First-principles data

- the reaction cyclo[C(CF3)CHC(CF3)OSiO]* → SiOC(CF3)(CHC(CF3)(O))* on Rh(211): optB88-vdW//rev-vdW-DF2 (remark: not checked against measurements) reaction energy (each species adsorbed separately) 0.12 eV
- Ru(0001) (clean surface), reaction Hf(NMe2)4 → Hf(NMe2)3* + NMe2* (Hf(NMe2)4 = tetrakis(dimethylamido)hafnium) at a full inhibitor layer of aniline (bound by aniline → C6H6N* + ½ H2; 1.9 per nm²), 1.57 nm² supercell: optB88-vdW//r2SCAN+rVV10 (remark: not checked against measurements) reaction energy (from the separated reactants to the adsorbed products) -1.24 eV
- hydroxylated m-ZrO$_{2}$($\bar{1}$11) with 4.5 × 10¹⁴ bridging OH/cm², reaction [C6H6N]* + Ru(tmm)(CO)3 → [C6H6N]Ru(tmm)(CO)2* + CO (Ru(tmm)(CO)3 = tricarbonyl(trimethylenemethane)ruthenium) at a full inhibitor layer of aniline (bound by aniline + OH* → C6H6N* + H2O; 2.3 per nm²), less one molecule per cell,, 1.33 nm² supercell: r2SCAN+rVV10 (remark: not checked against measurements; the separated products may be too high) reaction energy (from the separated reactants to the separated products) 0.85 eV
- *MoO$_{2}$Br$_{2}$ → *MoOBr$_{2}$ + *O over Mo(111): r2SCAN+rVV10//rev-vdW-DF2 (remark: this method puts whole depositions too far uphill) reaction energy (each species adsorbed separately) 0.05 eV
- a-SiO$_{2}$ slab with 4.1 surface OH per nm², reaction O-H* + Ru(PhEt)(Et-chd) → O-Ru(PhEt)(Et-chd·H)* (Ru(PhEt)(Et-chd) = (1-ethyl-1,4-cyclohexadiene)(ethylbenzene)ruthenium) at a full inhibitor layer of acetic acid (bound by AcOH + OH* → C2H3O2* + H2O; 3.4 per nm²), 1.45 nm² supercell: HSE06-D3(BJ)//r2SCAN+rVV10 (remark: not checked against measurements; a spectator ligand has slipped on or left its metal; one patch of a glass that a learned potential made; the slab has a lower form) reaction energy (from the separated reactants to the adsorbed products) 1.31 eV
- formation of SiI$_{3}$* and iPr-amd* from SiI$_{3}$N(C(CH$_{3}$)(NCH(CH$_{3}$)$_{2}$))(CH(CH$_{3}$)$_{2}$)* on the NiSi(111) surface terminated by Ni and Si atoms, iPr-amd: N,N'-diisopropylacetamidinate: rev-vdW-DF2 (remark: not checked against measurements; a lower, chelated state may have been missed) reaction energy (each species adsorbed separately) -2.52 eV
- glassy La$_{2}$Si$_{2}$O$_{7}$, reaction Si-O + H2O → Si-OH + H-O of one molecule with one Si-O bond, at one 1.61 Å bond chosen for a low-energy saddle point, where the Si under attack has 4 O neighbours and the leaving O has 1 Si and 2 La, its other bonds lying at 115° and 144° to this one: PBE0-D3(BJ) on r2SCAN+rVV10 geometries (remark: the same calculation in r2SCAN+rVV10 missed its lab check on reaction energies; a learned potential made the glass; other bonds change too; the search is unsure in glasses with a metal; the attacked bond doesn't fully break) reaction energy (from the free gas and the empty glass, negative if favourable) 0.15 eV
- clean C54-TiSi$_{2}$(001) surface, reaction Hf(NMe2)4 → Hf(NMe2)3* + NMe2* (Hf(NMe2)4 = tetrakis(dimethylamido)hafnium) at a full inhibitor layer of bis(dimethylamino)dimethylsilane (bound by SiMe2(NMe2)2 → SiC4H12N* + C2H6N*; 1.3 per nm²), 1.57 nm² supercell: rev-vdW-DF2//r2SCAN+rVV10 (remark: not checked against measurements; a product has no bond to the surface, and might desorb; the inhibitors move aside, over an unknown barrier; the slab has a lower form) reaction energy (from the separated reactants to the adsorbed products) 1.90 eV
- silicon (100) surface, 2×1 dimer reconstruction, with one hydrogen atom on each dimer atom, reaction HfCp2Me2 → Hf(C5H5)2Me* + Me* (opening one of the surface's Si-Si bonds; HfCp2Me2 = bis(cyclopentadienyl)dimethylhafnium), 1.18 nm² supercell: optB88-vdW//r2SCAN+rVV10 (remark: not checked against measurements) reaction energy (from the separated reactants to the adsorbed products) -0.66 eV
- Cu(111) (clean surface), reaction [C4H9S]* + MoO2Cl2 → Cl* + [C4H9S]MoO2Cl at a full inhibitor layer of butanethiol (bound by BuSH → C4H9S* + ½ H2; 6.1 per nm²), less one molecule per cell,, 1.48 nm² supercell: rev-vdW-DF2//r2SCAN+rVV10 (remark: not checked against measurements) reaction energy (from the separated reactants to the adsorbed products) -0.58 eV, reaction energy (from the separated reactants to the separated products) 0.46 eV
- H loss from cyclo[CH$_{2}$CH$_{2}$CH$_{2}$CH$_{2}$CH]* to the surface, giving cyclo[CH$_{2}$CH$_{2}$CH$_{2}$CHCH]* + H*, on Co/Si-terminated CoSi(100): RPBE//rev-vdW-DF2 (remark: not checked against measurements) reaction energy (each species adsorbed separately) 0.01 eV
- Ir(CO)_ads → Ir_ads + CO_ads on iridium (211): optB88-vdW//rev-vdW-DF2 (remark: this method puts whole depositions too far uphill) reaction energy (each species adsorbed separately) -0.03 eV